α-cristobalite SiO2(101) with 4.9 single silanols per nm², band of the symmetric Si-C stretch of CH3 bonded to Si (mixed with the symmetric Si-O stretch of O bonded to two Si; one mode per cell) at the reacting site before the step O-SiMe3* + InMe3 → O-InMe2* + SiMe4 (earlier: SiMe3(NMe2) binds at O-H and loses NMe2 as HNMe2), 1.6 nm² cell by r²SCAN+rVV10 (remark: not checked against measurements; less sure, as it couples to atoms that were held) → out-of-plane IR intensity per cell 5.9 km/mol
clean (111) surface of rhodium, band of the bend of CH bonded to two C and Ru (mixed with the C-C stretch of CH bonded to two C and Ru; the 4th highest in wavenumber of 6 such; 2 modes per cell) at the reacting site after the step RuCp2 → Ru(C5H5)* + C5H5*, supercell cross-section 1.0 nm² by DFT (PBEsol) (remark: not checked against measurements; the product may have lower forms) → out-of-plane IR intensity per cell 0.1 km/mol
clean (110) surface of molybdenum, band of the bend of CH bonded to two C and Mo (mixed with the bend of CH bonded to two C and two Mo; C-C stretch of CH bonded to two C and Mo; the 4th highest in wavenumber of 6 such; one mode per cell) at the reacting site after the step aniline → NHPh* + H* (aniline dissociates at a bond to H), supercell cross-section 1.1 nm² by DFT (PBEsol) (remark: not checked against measurements; the product may have lower forms) → out-of-plane IR intensity per cell 0.3 km/mol
H-terminated Ge(111) (one H per surface Ge atom), band of the symmetric N-C stretch of CH3 bonded to N (3 modes per cell) at the reacting site after the step Ge-H* + Hf(NMe2)4 → Ge-Hf(NMe2)3* + HNMe2, supercell cross-section 1.2 nm² by rev-vdW-DF2 (remark: not checked against measurements; the product may have lower forms) → out-of-plane IR intensity per cell 9.9 km/mol
clean (0001) surface of ruthenium, band of the twist of CH2 bonded to O and Ru (mixed with the rock of CH2 bonded to O and Ru; one mode per cell) at the reacting site after the step OMe* → H2C=O* + H* (earlier: OMe is adsorbed alone), supercell cross-section 1.0 nm² by DFT (PBEsol) (remark: not checked against measurements; the product may have lower forms) → out-of-plane IR intensity per cell 0.0 km/mol
(0001) surface of AlN with three quarters of the outermost aluminum atoms bonded to OH and the remainder to H2O, band of the torsion of OH2 bonded to Al (mixed with the Al-O stretch of OH bonded to Al; one mode per cell), supercell cross-section 1.0 nm² by r²SCAN+rVV10 (remark: not checked against measurements; the slab has an unscreened polarization field; noisy force constants) → out-of-plane IR intensity per cell 4.5 km/mol
β-phase Si3N4 (0001) surface with areal densities of 6.0 NH2/nm² and 6.0 NH/nm², band of the N-H stretch of weakly hydrogen-bonded NH bonded to two Si (2 modes per cell) at the reacting site after the step N-H* + N-Hf(NH2)3* → (N)2Hf(NH2)2* + NH3 (earlier: HfCl4 binds at N-H and loses Cl as HCl, then NH3 replaces the grafted group's Cl with NH2, releasing HCl (three times)), supercell cross-section 1.5 nm² by r²SCAN+rVV10 (remark: not checked against measurements; the product may have lower forms) → out-of-plane IR intensity per cell 26 km/mol
amorphous InGaZnO4 with 6.9 OH per nm², band of the bend of OH bonded to Ga and In (the higher in wavenumber of 2 such; one mode per cell) at the reacting site before the step O-SiH3* + H2O → O-SiH2(OH)* + H2 (earlier: SiH3(NiPr2) binds at O-H and loses NiPr2 as HNiPr2), 1.2 nm² cell by rev-vdW-DF2 (remark: not checked against measurements; one small patch, and a learned potential made the glass) → out-of-plane IR intensity per cell 4.0 km/mol
clean (111) surface of copper, band of the bend of CH bonded to two C and Ru (mixed with the C-C stretch of CH bonded to two C and Ru; the highest in wavenumber of 6 such; 2 modes per cell) at the reacting site after the step RuCp2 → Ru(C5H5)* + C5H5*, supercell cross-section 0.9 nm² by rev-vdW-DF2 (remark: not checked against measurements; the product may have lower forms) → out-of-plane IR intensity per cell 0.0 km/mol
fluorinated monoclinic ZrO2(-111), with 18.0 F per nm², band of the Zr-F stretch of F bonded to two Zr (mixed with the antisymmetric Zr-F stretch of F bonded to three Zr; the higher in wavenumber of 2 such; 8 modes per cell), supercell cross-section 1.3 nm² by r²SCAN+rVV10 (remark: not checked against measurements; less sure, as it couples to atoms that were held) → out-of-plane IR intensity per cell 63 km/mol
4H-SiC(0001) with one Si–OH bond at every outermost Si atom, band of the O-H stretch of weakly hydrogen-bonded OH bonded to Hf and Si (one mode per cell) at the reacting site after the step O-H* + HfCl4 → O-HfCl3* + HCl, supercell cross-section 1.0 nm² by DFT (PBEsol) (remark: not checked against measurements; an idealized termination; the product may have lower forms; rough, from few k-points) → in-plane IR intensity per cell (x + y) 450 km/mol
clean, 2×1-reconstructed (001) face of silicon, band of the As-H stretch of AsH2 bonded to Si (the lower in wavenumber of 2 such; one mode per cell) at the reacting site after the step AsH3(g) → AsH2* + H* (at the two atoms of one dimer (bare Si and bare Sn)), supercell cross-section 2.4 nm² by DFT (PBEsol) (remark: not checked against measurements; the product may have lower forms) → out-of-plane IR intensity per cell 0.5 km/mol
Ir(111), with a quarter layer of O in fcc hollows (2×2), band of the skeletal bend at C bonded to three C and Ru (mixed with the skeletal bend at CH2 bonded to two C; the highest in wavenumber of 4 such; one mode per cell) at the reacting site after the step Ru(EtCp)2 → C14H17Ru* + H* (Ru(EtCp)2 dissociates at a C-H bond of an ethyl's CH3), 1.0 nm² cell by rev-vdW-DF2 (remark: not checked against measurements; the product may have lower forms) → out-of-plane IR intensity per cell 0.0 km/mol
clean (110) surface of tungsten, band of the antisymmetric C-H stretch of CH3 bonded to C (the lower in wavenumber of 2 such; 2 modes per cell) at the reacting site after the step Ru(dmbd)(CO)3 → Ru(dmbd)(CO)2* + CO* (dmbd = 2,3-dimethylbutadiene), supercell cross-section 1.1 nm² by r²SCAN+rVV10 (remark: not checked against measurements; the product may have lower forms) → out-of-plane IR intensity per cell 9.7 km/mol
hydroxylated α-Al2O3(0001) slab bearing 15.3 bridging OH per square nanometer of surface, band of the symmetric Al-O stretch of OH bonded to two Al and Hf (mixed with the symmetric Hf-O stretch of OH bonded to Hf; one mode per cell) at the reacting site before the step O-H* + O-Hf(OH)3* → (O)2Hf(OH)2* + H2O (earlier: HfCl4 binds at O-H and loses Cl as HCl, then H2O replaces the grafted group's Cl with OH, releasing HCl (three times)), supercell cross-section 1.4 nm² by DFT (PBEsol) (remark: not checked against measurements; less sure, as it couples to atoms that were held) → out-of-plane IR intensity per cell 1.5 km/mol
zinc-blende ZnS(110) slab bearing two intact H2S, one SH and one H for every three surface Zn atoms, band of the antisymmetric Si-C stretch of CH3 bonded to Si (mixed with the rock of CH3 bonded to Si; one mode per cell) at the reacting site after the step S-H* + SiMe3(NMe2) → S-SiMe3* + HNMe2, supercell cross-section 1.2 nm² by DFT (PBEsol) (remark: not checked against measurements; the product may have lower forms) → out-of-plane IR intensity per cell 0.2 km/mol